## C$_{3}$H$_{5}$NTe$_{2}$ in P-1, no. 2, P = 1 GPa
rVV10 results
calculated energy band gap: 1.64 eV

## 27H-carborundum, under biaxial strain of +1% in the (0001) plane
PBEsol results
calculated energy band gap: 1.82 eV
experimental value: unstrained SiC (4H, P63mc): band gap = 3.23 eV (indirect)

## Cl2 H1 Na1 in Pnnm, no. 58, uniaxial [010] strain of +1.5%
GW (G0W0@PBEsol) results
calculated energy band gap: 8.26 eV

## Pt2 S3 Se3 Ti1 in P3m1, no. 156, under biaxial strain of +1.6% in the (0001) plane
r²SCAN+rVV10 results
calculated energy band gap: 0.28 eV

## Mo1 Nb1 Ta1 W1 in F-43m, no. 216, +2.25% axial strain along [001] at fixed cross-section
HSE06 results
calculated energy band gap: 0.00 eV

## Hf1 O8 Ta1 V2 in C2/m, no. 12
PBEsol results
calculated energy band gap: 0.00 eV

## Mg2 S1 Se1 in P4/mmm, no. 123
HSE06@PBE results
calculated energy band gap: 3.12 eV

## As1 Hf1 Sb1 Ti1 in P6$_{3}$mc, no. 186
HSEsol results
calculated energy band gap: 0.00 eV

## Fe5PtPd3Ni in P4mm, -1.5% biaxial strain in the (100) plane
PBEsol results
calculated energy band gap: 0.00 eV

## Pr2Fe2O3Se2 in I4/mmm
r2SCAN results
calculated energy band gap: 0.00 eV

## Pd1 Ta5 in C2/m, no. 12
HSE06 results
calculated energy band gap: 0.00 eV

## Cl6 Mn2 Pb1 in P-31m, no. 162
r2SCAN results
calculated energy band gap: 3.03 eV

## Li5 Mn1 Pt6 in Immm, no. 71, opposite spins on successive (001) layers
r2SCAN results
calculated energy band gap: 0.00 eV

## Mg3 Se2 Te1 in Immm, no. 71, under biaxial strain of +1% in the (010) plane
RS-DDH results
calculated energy band gap: 1.58 eV

## Al1 Cl2 H19 N2 Si8 in P2$_{1}$, no. 4
DD-RSH-CAM+SOC results
calculated energy band gap: 6.20 eV

## Br12 Cr1 Cs4 Ge1 in R-3m, no. 166
r²SCAN+rVV10 results
calculated energy band gap: 0.00 eV

## C$_{18}$H$_{8}$N$_{4}$O$_{2}$ in C2/m, no. 12, P = 0.5 GPa
DD-r²SCANH results
calculated energy band gap: 3.85 eV

## Al4 Ce2 Ga1 Si1 in Amm2, no. 38
MS0 results
calculated energy band gap: 0.00 eV

## Al2 Mg1 O6 Sn1 in P-3m1, no. 164, P = 4.5 GPa
PBEsol+D3 results
calculated energy band gap: 0.00 eV

## GeS2 in I-42d, +2% biaxial strain in the (100) plane
r2SCAN results
calculated energy band gap: 2.98 eV
experimental value: unstrained GeS2 (amorphous): optical gap = 3.07 eV (298 K, Tauc gap)

## Au1 Ru4 Ta1 in F-43m, no. 216
r2SCAN results
calculated energy band gap: 0.00 eV

## SiGe4 in R-3m, at 1.5 GPa
evGW0@r²SCAN results
calculated energy band gap: 0.77 eV
experimental value: Ge0.8Si0.2 (alloy, Fd-3m) at ambient pressure: band gap = 0.86 eV (single crystal)

## Ta5Sb in Cmmm
HISS+SOC results
calculated energy band gap: 0.00 eV

## Xe in P63/mmc
DD-r²SCANH results
calculated energy band gap: 10.06 eV
experimental value: Xe (solid, Fm-3m): band gap = 9.28 eV (exciton absorption spectrum)